Computed values

At the r²SCAN with spin–orbit coupling level, free carriers (electrons) in Ta3O6N (space group Cm, No. 8) shows a S at carrier concentration 1e+21 cm⁻³ and T = 600 K of -34 uV/K. According to r²SCAN with spin–orbit coupling, free carriers (electrons) in ordered GeTe0.5Se0.5 (space group Pmc21, No. 26) (remark: The undoped crystal's own electrons and holes change the coefficient by 10 μV/K or more up to 10¹⁹ per cm³ at 600 K and up to 10²⁰ at 900 K, and the second set's often at heavier doping and lower temperature too. Those values, of which some even have their sign reversed, hang on the gap, and on giving electrons and holes the same relaxation time. r2SCAN usually makes a gap too narrow. HSE06 gives these bands a gap of 0.36 eV) has a S at carrier concentration 1e+18 cm⁻³ and T = 600 K of 22 uV/K.